First-principles data

double perovskite La2NiTiO6, (010) facet, 5.5 Å film by optPBE-vdW → net magnetic moment 0.2 μB/atom
Ni8Cu (I4/mmm) by DFT-r2SCAN → net magnetic moment 0.6 μB/atom
Ti2ZrMoSe3S5 (Cm) by vdW-DF-C09 → net magnetic moment 0.1 μB/atom
Mg2VBr6 (C2/m) by HSE06+D3(BJ) → net magnetic moment 0.3 μB/atom
Hf2VZn (P4/mmm), (110) facet, 20.8 Å film by DFT-PBEsol (remark: doubtful) → net magnetic moment 0.1 μB/atom
LaPrLi2In10 (I4/mmm) by DFT-PBEsol → net magnetic moment 0.2 μB/atom
CrIrCo2 (Cmcm), (001) facet, 8.0 Å film by N12 (remark: doubtful) → net magnetic moment 0.2 μB/atom
SrPb3V2O8 (Amm2) by r2SCAN-L → net magnetic moment 0.1 μB/atom